DFT results

r2SCAN+rVV10 predicts that Y7Cu3Te12(-113) in P1 (remark: a learned potential puts a cut that couldn't be used 0.21 J/m² lower) has a semilocal EA of 4.17 eV and an ionisation potential from a semi-local functional of 4.83 eV.

r²SCAN predicts that the (010) surface of BaZn(PO4)F in Cc (remark: a learned potential puts a cut that couldn't be used 0.05 J/m² lower) has a semilocal EA of 2.32 eV and an ionisation potential from a semi-local functional of 7.46 eV.

r2SCAN+rVV10 gives NaBiTiO4(010) in Pca21 a semilocal EA of 2.19 eV and an ionisation potential from a semi-local functional of 5.20 eV.

r2SCAN+rVV10 predicts that Ga2AlGe3As3O18(10-10) in P321 has a semilocal EA of 6.89 eV and an ionisation potential from a semi-local functional of 8.40 eV.

r2SCAN+rVV10 gives Ba2SrTeO6(01-12) in R-3 (remark: from the mean of two faces 0.7 eV apart; about 1.3 eV less on a face of like energy) a semilocal EA of 0.53 eV and an ionisation potential from a semi-local functional of 4.90 eV.

r²SCAN predicts that Li6TeS2(0001) in P3112 has a semilocal EA of 1.44 eV and an ionisation potential from a semi-local functional of 4.56 eV.

r2SCAN+rVV10 predicts that the (001) surface of CrNb4V2SiO20 in P-4 has a semilocal EA of 6.93 eV and an ionisation potential from a semi-local functional of 9.13 eV.

r²SCAN gives Ba2SrIrO6(010) in C2/m (remark: about 1.9 eV less on a face of like energy) a semilocal EA of 4.03 eV and an ionisation potential from a semi-local functional of 4.77 eV.